Calculations on Al5IrTi2 in C2/m, #12 with hybrid DFT (HSE06) yield an incompressibility of 141 GPa. With PET-OMat-S (machine-learned potential), we obtain for Zn2CuPdSr4 in P-6, #174 an incompressibility of 25 GPa. Calculations on Fe4LaCaSi4 in P4/mmm, #123 (lattice parameters set to CaLaFe4Ge4 values) with DFT-PBEsol yield an incompressibility of 73 GPa. With r2SCAN+rVV10, we obtain for ZnCdCa2O2S2 in P3m1, #156 an incompressibility of 78 GPa. With PET-MAD-S 1.6 (machine-learned potential), we obtain for Sc2Rb2P2S in I4/mmm, #139 an incompressibility of 32 GPa. With HSEsol, we obtain for AuPdV2 in P4/mmm, #123 an incompressibility of 230 GPa. Calculations on MoAl in C2/m, #12 with hybrid DFT (HSE06) yield an incompressibility of 185 GPa. Calculations on ordered GaTe0.5S0.5 in R3m, #160 with PET-MAD-S 1.6+D3(BJ) (machine-learned potential) yield an incompressibility of 32 GPa. With DFT-PBEsol, we obtain for RuCoCu2Al6 in P3m1 an incompressibility of 134 GPa. With PET-OMAD-S (machine-learned potential), we obtain for Li2GeSe3 in Cc, #9 an incompressibility of 28 GPa. Calculations on delta-tungsten carbide with DFT (r2SCAN) yield an incompressibility of 404 GPa. When it is measured, the bulk modulus is 384 GPa (WC type). With PET-OMat-S (machine-learned potential), we obtain for Fe3MnN4 in P-43m, #215 an incompressibility of 249 GPa. Calculations on Cd3AuCa in I4mm, #107 with hybrid DFT (HSE06) yield an incompressibility of 48 GPa. Calculations on GaYCO in R-3m, #166 with DFT-PBEsol yield an incompressibility of 156 GPa. Calculations on BaSr5 in P4/mmm, #123 with DFT-PBEsol yield an incompressibility of 12 GPa. With PET-OMat-S (machine-learned potential), we obtain for Nb5TaC6 in Amm2, #38 an incompressibility of 267 GPa.